Simulation summary

rev-vdW-DF2 run on the reaction CO2* → CO* + O* on Mo/N-terminated β-Mo2N(001) (remark: the barrier may be too low, as DFT didn't follow the whole path) finished: length of the breaking C-O bond in the transition state = 2.06 Å, modulus of the imaginary harmonic frequency of the transition structure on a rigid slab = 158 1/cm, net charge on the adsorbate at the saddle point (Bader partitioning) = -1.46 e, ZPVE correction to the forward barrier height = -0.05 eV
HSE06 run on V_O near the SiO₂/Si₀.₅Ge₀.₅(001) interface, Si₀.₅Ge₀.₅ strained to Si, site in the amorphous SiO₂ film, 0.7 Å off interface 2, CN = 2 (Si) (remark: one site in one model) finished: net spin polarization N↑ − N↓ in charge state +1 = 1 μB, shortest Si-Si distance across the vacancy in charge state +1 = 4.27 Å, largest Hirshfeld atomic magnetic moment, on Si, in charge state +1 = 0.56 μB
PBEsol run on MnP-type NiSi (Pnma), Nb migration by the vacancy mechanism, path: the lowest for long-range travel along one line, on Ni's site, paired with a vacancy of Ni (remark: a rival form or path lies close; not checked against measurements) finished: activation energy for migration under hydrostatic strain, volume change -1.5% = 2.052 eV, activation energy for migration under hydrostatic strain, volume change +1.5% = 1.902 eV, activation energy for migration under -2% biaxial strain in the (001) plane = 2.244 eV, activation energy for migration under +2% biaxial strain in the (001) plane = 1.676 eV, E_m under [100] uniaxial stress at -1% strain = 2.132 eV, E_m under [100] uniaxial stress at +1% strain = 1.808 eV
HSE06 (partly with r2SCAN force constants) + T-matrix and Boltzmann transport run on argutite (germanium dioxide), Y replacing Ge, charge state -1, free-carrier scattering neglected, defect concentration 1 × 10²⁰ cm⁻³, directionally averaged (remark: the same calculation in r2SCAN missed its lab check on dopants that give free carriers; the defect's scattering is probably a little low) finished: reduction in lattice thermal conductivity at room temperature = 25 %, Δ(1/κ) at room temperature = 6.4 m K/kW
LAK on r2SCAN geometries run on amorphous In-Ga-O with In:Ga = 3:1, O atom (bonded to 3 In; 3.34 Å from the defect) at an O vacancy holding one H (charge +1; as H on metal; the missing O was bonded to 3 In and 1 Ga; nearest metals In at 2.0 Å, In at 2.2 Å, In at 2.3 Å, Ga at 2.9 Å and In at 3.7 Å) (remark: such values missed their lab check; a learned potential made the glass) finished: electric quadrupole coupling constant C_Q of the O-17 nucleus = 5.44 MHz
transition-state theory on optB88-vdW//r2SCAN+rVV10 (no better than guessing on published processes) run on a-WO₃ (4.1 OH/nm², model of W native oxide) vs. a-SiO₂ (4.1 OH/nm²), initial uptake of HfCl4 after the inhibitor bis(dimethylamino)dimethylsilane (100 Pa; a layer with a one-molecule gap in each cell wherever it stays), at 10 Pa precursor (remark: r2SCAN+rVV10 missed its lab check on sticking probabilities; first steps on ideal surfaces, not a film's selectivity; one patch of a glass that a learned potential made; the slab has a lower form; this approach missed its lab check on selectivity; uptake on SiO2 may be too high; uptake on oxidised W may be too high) finished: log₁₀ of the uptake-rate ratio of oxidized W to SiO₂ at 150 °C = 0.1, log₁₀ of the uptake-rate ratio of oxidized W to SiO₂ at 250 °C = 0.5, log₁₀ of the uptake-rate ratio of oxidized W to SiO₂ at 350 °C = 1.0
RPBE on r2SCAN+rVV10 geometries run on isolated Ca atom on free-standing monolayer 1H-MoS₂ containing a tilt grain boundary of misorientation angle 21.8° made of 5- and 7-membered rings with S-S homoelemental bonds (remark: the same calculation in r2SCAN+rVV10 missed its lab check) finished: binding energy at the global-minimum site with respect to the free atom, positive if bound = 3.15 eV, penetration transition-state energy vs. free atom = -0.07 eV, lowest-energy-site energy with respect to an adatom on the pristine monolayer = -2.40 eV, ΔE_TS for passing through the sheet (ref. adatom on pristine sheet) = 0.68 eV
r2SCAN+rVV10 run on Ge(100)-(2×1)-H phase with all dimers doubly occupied as H–Ge–Ge–H, band of the antisymmetric C-H stretch of CH3 bonded to N (2 modes per cell) at the reacting site after the step Ge-H* + SiMe3(NMe2) → Ge-NMe2* + SiHMe3, slab model with a cell area of 1.3 nm² (remark: the product may have lower forms) finished: average length of the bonds undergoing the stretching vibration = 1.095 Å, axial component of the bond's Cartesian interatomic force constant = 29.1 eV/Å²
CCSD(T)//ωB97X-D3(BJ) run on the gas-phase ion-pair formation e⁻ + MoEtCl → MoCl⁻ + C2H5⁺ + e⁻ (remark: not checked against measurements; a ground state's spin is unsure) finished: reaction threshold energy from thermochemistry at 0 K = 9.42 eV
transition-state theory on rev-vdW-DF2//r2SCAN+rVV10 run on amorphous HfO2 with 6.7 OH per nm², reaction O-H* + SiMe3(NEt2) → O-SiMe3* + HNEt2 (SiMe3(NEt2) = (diethylamino)trimethylsilane), 1.19 nm² cell, gas at 10 Pa (remark: this method missed its lab check on sticking probabilities; one patch of a glass that a learned potential made; the saddle covers only part of the step) finished: activation energy of the reaction from the adsorbed state, from the local Arrhenius slope at 250 °C = 0.85 eV, log10[k(250 °C)/s⁻¹] for the adsorbed precursor state reacting = 2.8, log10(k_rev/s⁻¹) at 250 °C = -0.3, log10 of the reactive sticking probability at 250 °C = -8.5
HSE06 ΔSCF on r2SCAN+rVV10 geometries run on InGaZnO₄ (amorphous, bare surface), N atom (bonded to 2 C and Zr, and to Ga of the surface) of intact adsorbed Zr(NMe2)4, adsorbate coverage of 0.86 per nm² (remark: its lab check passed, but had no case like this; one small patch, and a learned potential made the glass; partly dissociated, with a bond stretched by over 18%) finished: N 1s binding energy (referenced to the vacuum level of the adsorbate-free surface, calibrated to one measured line) = 404.12 eV
LDA on r2SCAN geometries run on cubic trinickel silicide (Pm-3m, No. 221), 1/6[11-2](111) slip, interlayer distance across the slip plane: 2.00 Å (remark: not checked against measurements; the energy rises all the way to the end) finished: unstable SFE with out-of-plane relaxation only = 727 mJ/m²
HSE06 run on η2-AlCu (remark: not checked against measurements) finished: ρ_xx λ along a in the constant-mean-free-path approximation = 14.9 ×10⁻¹⁶ Ω m², (ρλ)_yy along b, constant mean free path = 10.8 ×10⁻¹⁶ Ω m², ρ·λ along zz, constant mean free path = 12.1 ×10⁻¹⁶ Ω m², ρλ product (constant mean free path), xz = 1.93 ×10⁻¹⁶ Ω m², ρλ averaged over directions at constant λ = 12.2 ×10⁻¹⁶ Ω m²
HSE06 run on MgO (Fm-3m), vacancy of Mg next to a vacancy of O, charge +1, spin 1/2, about C4v symmetry, nucleus: O with 5 Mg at 2.14 to 2.24 Å, with the most spin finished: integrated p spin density inside the atomic PAW sphere = 0.634 electrons
rev-vdW-DF2 run on an adlayer of EtCp on Ir(111), 1.03 nm² cell finished: work function of the adsorbate-covered surface at 1.0 per nm² = 4.46 eV, mean atoms-in-molecules (Bader) net charge per adsorbate at 1.0 per square nanometre = -0.08 e, work function of the adsorbate-covered surface at 1.9 per nm² = 3.95 eV, mean atoms-in-molecules (Bader) net charge per adsorbate at 1.9 per square nanometre = -0.19 e, work function of the adsorbate-covered surface at 2.9 per nm² = 3.53 eV, mean atoms-in-molecules (Bader) net charge per adsorbate at 2.9 per square nanometre = -0.27 e
scalar-relativistic r2SCAN run on an isolated pair of neutral Cd and Hg atoms, lowest electronic state found, relative to the separate atoms (remark: not checked against measurements) finished: E_int at R = 2.6 Å = 0.275 eV, E_int at R = 2.8 Å = 0.040 eV, E_int at R = 3 Å = -0.052 eV
rev-vdW-DF2 run on reaction Ni(cyclo[C(CHCH3)CHCHCHCH])* → Ni* + cyclo[C(CHCH3)CHCHCHCH]* on Al/Ni-terminated NiAl(110) precovered with 2.1 I per nm², periodic surface cell of 0.94 square nanometres (remark: this method puts whole depositions too far uphill) finished: ΔE_rxn (species adsorbed separately) = 0.66 eV
harmonic transition-state theory on RPBE//rev-vdW-DF2 run on the reaction HF* → F* + H* on Rh(111) finished: decadic logarithm of the forward rate coefficient in s⁻¹ at 200 °C = 4.5, decadic logarithm of the forward rate coefficient in s⁻¹ at 300 °C = 5.8, decadic logarithm of the forward rate coefficient in s⁻¹ at 400 °C = 6.7, log10 of the reverse rate constant in s⁻¹ at 300 °C, per site at unit coverages = 8.2, log10 of the reaction probability per gas-surface collision at 300 °C = -7.3
CCSD(T)//ωB97X-D3(BJ) run on gas-phase dissociative attachment (e + FeBr(CO)₂ → CO + FeBr(CO)⁻) (remark: not checked against measurements; a ground state's spin is unsure) finished: reaction threshold energy from thermochemistry at 0 K = -0.97 eV
r2SCAN+rVV10 run on cluster of 2 Co atoms on Cu(111), lowest total energy among the structures sampled, no cluster-surface reaction (remark: this method missed its lab check; the reference is hcp Co, though this method puts fcc lower) finished: excess energy per atom relative to the bulk metal = 1.57 eV
RPBE ΔSCF on r2SCAN+rVV10 geometries run on clean (100) surface of TiN, N atom (bonded to N and C, and to Ti of the surface) of intact adsorbed benzotriazole, adsorbate coverage of 0.86 per nm² (remark: its lab check passed, but had no case like this) finished: N 1s core-electron binding energy (CEBE) from E_F on a scale anchored to one measured line = 399.24 eV, N 1s BE shift from the substrate signal = 2.02 eV
HSE06 ΔSCF on r2SCAN+rVV10 geometries run on a-Al₂O₃ with OH coverage of 7.2 nm⁻², surface Al atom (bonded to 4 O, and to Cl of the adsorbate; 1.5 Å below the adsorbate-free surface's top heavy atom) beside reacted HCl (split into Cl (on Al) and H (on O)), adsorbate coverage of 0.90 per nm² (remark: its lab check passed, but had no case like this; one small patch, and a learned potential made the glass; the surface is metastable, as it has a lower form; its calibration, in a metal, may not carry over; other products may be lower) finished: Al 2p3/2 binding energy (referenced to the vacuum level of the adsorbate-free surface, calibrated to one measured line) = 79.91 eV
r2SCAN-D4//ωB97X-D3(BJ) run on gas-phase dissociative ionization e⁻ + GeMe3(NCO) → GeMe3 + NCO⁺ + 2 e⁻ (remark: not checked against measurements) finished: reaction threshold energy from thermochemistry at 0 K = 16.10 eV
r2SCAN+rVV10 run on F-terminated amorphous SiO₂ (4.1 F nm⁻²), reaction F* + BuSH → SBu* + HF (BuSH = butanethiol), 1.45 nm² periodic slab model (remark: one patch of a glass that a learned potential made; the slab has a lower form) finished: Bader net atomic charge of the reacting Si at the saddle point = 3.27 e, Bader net atomic charge of the reacting F at the saddle point = -0.77 e, Bader net atomic charge of the reacting S at the saddle point = -0.62 e, Bader net atomic charge of the reacting H at the saddle point = 0.48 e
LAK run on Al on N's site in a stack of amorphous HfO2 and amorphous SiO2 between TiN(001) electrodes with 1.7 more O per nm², 2.3 Å from the electrode's outer plane at interface 1 (with the amorphous HfO2), at a site bonded to 5 Ti, 8.6×10¹³ per cm² (remark: one site in one model; the defect moves or rebonds away from this site; includes another atom's leaving its site; includes a wider rearrangement of the stack; not checked against measurements) finished: formation energy at the electrode's Fermi level (against fcc Al and N2 molecules) = 4.54 eV
ωB97M-V//ωB97X-D3(BJ) run on the gas-phase dissociative ionization e⁻ + Si(nBu)Cl3 → Si(nBu)Cl2⁺ + Cl + 2 e⁻ (remark: not checked against measurements) finished: reaction threshold energy from thermochemistry at 0 K = 11.52 eV
PBE0-D3(BJ)//ωB97X-D3(BJ) run on gas-phase dissociative electron attachment e⁻ + TeCl(OMe) → TeCl + OCH3⁻ (remark: not checked against measurements) finished: reaction threshold energy from thermochemistry at 0 K = 0.69 eV
scalar-relativistic ωB97M-V run on isolated neutral Si–Ag atom pair, lowest-energy state found, with respect to the isolated atoms (remark: not checked against measurements) finished: E_int at R = 1.1 Å = 63.09 eV, E_int at R = 1.2 Å = 39.47 eV, E_int at R = 1.3 Å = 24.90 eV, E_int at R = 1.4 Å = 15.67 eV, E_int at R = 1.5 Å = 9.535 eV, E_int at R = 1.6 Å = 5.481 eV
HSE06 run on c-silicon, Al interstitial, most stable configuration on the diffusion path (remark: a rival form or path lies close; the same calculation in r2SCAN missed its lab check) finished: isotropic elastic dipole in charge state +1 with the Fermi level at the VBM (positive for lattice expansion) = 7.7 eV
a collision-limit estimate on r2SCAN-D4//PBE0-D3(BJ) run on gas-phase reaction HfF4(SMe2) → HfF4 + Me2S (remark: not checked against measurements) finished: log10 of the upper limit to the high-pressure-limit rate constant (s⁻¹) at 200 °C = 9.2, log10 of the upper limit to the high-pressure-limit rate constant (s⁻¹) at 300 °C = 10.6, log10 of the upper limit to the high-pressure-limit rate constant (s⁻¹) at 400 °C = 11.6
PBEsol run on polar orthorhombic Hf₀.₅Zr₀.₅O₂ (space group 29) with a cation-site Te fraction of 6.25%, stress-free, single Hf₁₅Zr₁₅Te₂O₆₄ special quasirandom structure, collective polarization reversal through the nonpolar tetragonal intermediate (remark: the same calculation in r2SCAN+rVV10 missed its lab check; real films switch at far lower fields) finished: intrinsic coercive field from max. dE/dP along the path, forward switching = 20.1 MV/cm, ideal coercive field from the steepest point of the switching energy profile, backward = 16.8 MV/cm
r2SCAN+rVV10 run on freestanding (100)-oriented Hf₀.₅Zr₀.₅O₂ thin film 2 cation layers thick, cut from the ferroelectric orthorhombic Pca2_1 phase, clean slab, polar axis along c, alternating Hf/Zr layers, in-plane lattice constants optimized, areas and face polarity labels taken from the as-cut slab (remark: not checked against measurements; the film left that phase as it relaxed, and what it became depends on the search) finished: surface excess energy per unit area relative to the parent crystal, averaged over both sides = 1.067 J/m2, energy measured from that of the bulk P21/c monoclinic structure = 888.0 meV per cation, E_vac at the face with positive polarisation charge referenced to E_vac at the face with negative polarisation charge = 0.00 eV